Computed values

compound & system & theory & remark & log10 of the reaction rate per bond in 1/s from the Eyring equation for pure water at 80 °C & log10 of the reaction rate per bond in 1/s from the Eyring equation for pure water at 160 °C \\
\hline
hydrolysis of the Si-Si bond in Si(SiH₃)(OH)₂-SiH₃ (a cluster model of silicon) in aqueous solution & 4 additional explicit water molecules, pure water, direct pathway without an adduct & PBE0-D3(BJ)/SMD//B3LYP-D4 & this method missed its lab check; the change with temperature is unreliable & -1.2 & -0.5 \\